Simulation summary

[HSE06-D3(BJ)//r²SCAN+rVV10] α-cristobalite SiO₂(101) surface with 4.9 single silanols/nm², etch step (*CH2)2(*O)SiF + H2O(g) → (*CH2)2SiF(OH) + *OH (H2O breaking the Si-O back bond; CH2 in place of two of the site's O neighbours), 1.63 nm² supercell (remark: not checked against measurements): pre-reaction adsorption energy (negative = favorable) = -0.65 eV, product energy relative to the separated reactants = 0.37 eV, product energy relative to the separated reactants at the best site found = 0.32 eV